Calculated properties

formula; method; remark; ΔE_sub of Nb relative to the most stable Nb state there [eV]; relative stability of the Nb_Rh–V_Rh pair (energy above the most stable Nb state there) [eV]
Nb diffusion in bulk Rh; DFT (r2SCAN); this method missed its lab check; 0.00; 1.70